Q: What does DFT (r2SCAN) give for NaInSe2 [I-42d]?
A: The clamped-ion permittivity ε_∞ computed with the r2SCAN functional is 4.91.

Q: What does DFT (r2SCAN) give for RbWOCl5 [P1]?
A: The clamped-ion permittivity ε_∞ computed with the r2SCAN functional is 3.49.

Q: What does DFT (r2SCAN) give for CuZn2GaS4 [P-42m]?
A: The clamped-ion permittivity ε_∞ computed with the r2SCAN functional is 6.27.

Q: What does DFT (r2SCAN) give for LuSbO4 [I41/a]?
A: The clamped-ion permittivity ε_∞ computed with the r2SCAN functional is 4.24.

Task: estimate the DFT (r2SCAN) result for TlCl [Cmcm].
Answer: clamped-ion permittivity ε_∞ computed with the r2SCAN functional 4.53
In the lab, TlCl (Pm-3m) shows an electronic permittivity of 5.1 (square of refractive index).

Task: estimate the DFT (r2SCAN) result for Sr2WO5 [Pna21].
Answer: clamped-ion permittivity ε_∞ computed with the r2SCAN functional 4.05

Task: estimate the DFT (r2SCAN) result for Li2MgO2 [P-3m1].
Answer: clamped-ion permittivity ε_∞ computed with the r2SCAN functional 2.87

Q: What does DFT (r2SCAN) give for RhTe6Cl3 [R-3c]?
A: The clamped-ion permittivity ε_∞ computed with the r2SCAN functional is 9.12.

Task: estimate the DFT (r2SCAN) result for Sr2ZnSi2O7 [P-421m].
Answer: clamped-ion permittivity ε_∞ computed with the r2SCAN functional 2.84

Q: What does DFT (r2SCAN) give for rhombohedral NaNbO3 [R3c]?
A: The clamped-ion permittivity ε_∞ computed with the r2SCAN functional is 4.83.

Task: estimate the DFT (r2SCAN) result for ordered Ba0.125Ca0.875BrF [P4mm].
Answer: clamped-ion permittivity ε_∞ computed with the r2SCAN functional 3.14

Q: What does DFT (r2SCAN) give for KCuS [P63/mmc]?
A: The clamped-ion permittivity ε_∞ computed with the r2SCAN functional is 5.53.